Simulation summary

[r²SCAN] CdGaSbTe [R3m]: electronic dielectric permittivity ε_el (r2SCAN meta-GGA) = 12.17
[r²SCAN] Bi2Cu4O5 [Pnna]: electronic dielectric permittivity ε_el (r2SCAN meta-GGA) = 7.63